La2NiCuSi4 (space group Amm2) / vdW-DF3-opt2 / density of states within about 0.2 eV of the Fermi level 0.293 states/eV per atom
Fe7Ni2 (space group P-3m1), +1.2% biaxial strain in the (0001) plane / HSE06 hybrid DFT / density of states within about 0.2 eV of the Fermi level 0.296 states/eV per atom / spin polarisation near the Fermi level -19.80 % / largest spin moment on one atom 3.236 μB
Ta4Ni (space group I4/m), at the lattice parameters of Ta4Rh / r2SCAN meta-GGA / density of states within about 0.2 eV of the Fermi level 1.052 states/eV per atom
LaCuPb (space group P63mc) / vdW-DF2 / density of states within about 0.2 eV of the Fermi level 0.229 states/eV per atom
Ba2CoNaN (space group P4/mmm) / r2SCAN meta-GGA / density of states within about 0.2 eV of the Fermi level 0.481 states/eV per atom / shear modulus (Hill average) 23.48 GPa / Young's modulus (Hill average) 59.77 GPa / elastic constant C11 78.32 GPa / elastic constant C12 8.03 GPa / elastic constant C13 16.20 GPa
GaB3P2Sb2 (space group Amm2) / optPBE-vdW / density of states within about 0.2 eV of the Fermi level 0.129 states/eV per atom
Ca2V2N3 (space group C2/m), on the lattice of Ca2Fe2N3 / DFT-LDA / density of states within about 0.2 eV of the Fermi level 0.334 states/eV per atom
InAs (space group P63/mmc) / DFT (PBEsol) / density of states within about 0.2 eV of the Fermi level 0.387 states/eV per atom / mean Fermi velocity 7.624 10⁵ m/s
simple cubic Bi (space group Pm-3m) / rSCAN / density of states within about 0.2 eV of the Fermi level 0.526 states/eV per atom / mean Fermi velocity 17.68 10⁵ m/s
CrPt5 (space group P4/mmm), -0.5% biaxial strain in the (001) plane / DFT (PBEsol) / density of states within about 0.2 eV of the Fermi level 1.220 states/eV per atom / spin polarisation near the Fermi level 3.73 % / largest spin moment on one atom 0.355 μB / magnetocrystalline anisotropy (positive for an easy axis) -0.011 meV/atom / magnetocrystalline anisotropy per volume (positive for an easy axis) -0.128 MJ/m³ / orbital moment of the most magnetic element 0.008 μB
HfSnS2Te2 (space group P-3m1), +2% (0001) biaxial strain, out-of-plane dimension fixed / rev-vdW-DF2 / density of states within about 0.2 eV of the Fermi level 0.194 states/eV per atom / mean in-plane stress, positive in tension 2.265 GPa
Y3Ru2In (space group P4/mmm), -1% uniaxial strain along [100] / HSEsol / density of states within about 0.2 eV of the Fermi level 0.409 states/eV per atom / energy relative to the unstrained cell 1.046 meV/atom / uniaxial stress, positive in tension -1.434 GPa
NiAl2B2 (space group P4/mbm) / r2SCAN meta-GGA / density of states within about 0.2 eV of the Fermi level 0.279 states/eV per atom / shear modulus (Hill average) 116.6 GPa / Young's modulus (Hill average) 291.4 GPa / elastic constant C11 413.9 GPa / elastic constant C12 77.46 GPa / elastic constant C13 103.9 GPa
Sc2Te2Se (space group Immm) / r2SCAN meta-GGA / density of states within about 0.2 eV of the Fermi level 0.024 states/eV per atom
Hf4C3O (space group R-3m), at the lattice parameters of Ti4C3O / BEEF-vdW / density of states within about 0.2 eV of the Fermi level 0.238 states/eV per atom
Zr3ReAl3Si2 (space group P-62m) / DFT (PBEsol) / density of states within about 0.2 eV of the Fermi level 0.553 states/eV per atom / shear modulus (Hill average) 83.98 GPa / Young's modulus (Hill average) 210.4 GPa / elastic constant C11 234.2 GPa / elastic constant C12 78.72 GPa / elastic constant C13 101.0 GPa
FeCo4Cu3 (space group Pmmm) / r2SCAN meta-GGA / density of states within about 0.2 eV of the Fermi level 0.500 states/eV per atom / spin polarisation near the Fermi level -57.90 % / largest spin moment on one atom 3.092 μB
Y4PSe2O (space group P2/m) / DFT (PBEsol) / density of states within about 0.2 eV of the Fermi level 0.374 states/eV per atom
TiPt2SSe5 (space group P3m1), (0001) plane strained biaxially by +1% / GFN1-xTB (tight binding) (remark: doubtful: it relaxed to a cell whose proportions differ from the given one's by over 8%) / density of states within about 0.2 eV of the Fermi level 1.194 states/eV per atom / energy relative to the unstrained cell 1.130 meV/atom / mean in-plane stress, positive in tension 0.974 GPa
VFeIrNi (space group Pmmm) / optB86b-vdW (remark: doubtful) / density of states within about 0.2 eV of the Fermi level 0.663 states/eV per atom / mean Fermi velocity 3.144 10⁵ m/s / spin polarisation near the Fermi level -32.26 % / largest spin moment on one atom 1.935 μB
PtS2 (space group Pnnm) / PBEsol+SOC / density of states within about 0.2 eV of the Fermi level 0.422 states/eV per atom
Ni2AgCu5 (space group Pmm2), uniaxially strained by -1% along [100] / DFT (PBEsol) / density of states within about 0.2 eV of the Fermi level 0.505 states/eV per atom / energy relative to the unstrained cell 0.606 meV/atom / uniaxial stress, positive in tension -1.645 GPa
ZnPd3 (space group P63/mmc) / r2SCAN+rVV10 / density of states within about 0.2 eV of the Fermi level 0.959 states/eV per atom
delta-WC / SOGGA / density of states within about 0.2 eV of the Fermi level 0.144 states/eV per atom
TiFePb (space group P63/mmc) / optB88-vdW (remark: not the ground state) / density of states within about 0.2 eV of the Fermi level 1.246 states/eV per atom / spin polarisation near the Fermi level -46.49 %
TiCo2Si6 (space group P-3m1), (11-20) plane strained biaxially by -1% / r2SCAN meta-GGA / density of states within about 0.2 eV of the Fermi level 0.334 states/eV per atom / energy relative to the unstrained cell 2.542 meV/atom / mean in-plane stress, positive in tension -2.978 GPa
Sn2ZrS4Te2 (space group P-3m1), under 6 GPa / r2SCAN+rVV10 / density of states within about 0.2 eV of the Fermi level 0.273 states/eV per atom
Sr2Ag2PSb (space group P-6m2), under 0.5 GPa / DFT (PBEsol) / density of states within about 0.2 eV of the Fermi level 0.068 states/eV per atom
Sr2SnRuO6 (space group C2/m) / r2SCAN-L / density of states within about 0.2 eV of the Fermi level 0.437 states/eV per atom / spin polarisation near the Fermi level -99.98 % / largest spin moment on one atom 1.403 μB
V2Rh3Pt (space group Cmmm), +4.5% [010]/[001] shear strain / AM05 / density of states within about 0.2 eV of the Fermi level 1.000 states/eV per atom
A15 Cr3Ir, +3% (001) biaxial strain, out-of-plane dimension fixed / DFT-LDA / density of states within about 0.2 eV of the Fermi level 1.621 states/eV per atom
NdScAs (space group I4/mmm) / DFT (PBEsol) / density of states within about 0.2 eV of the Fermi level 2.238 states/eV per atom / spin polarisation near the Fermi level 74.25 % / largest spin moment on one atom 3.578 μB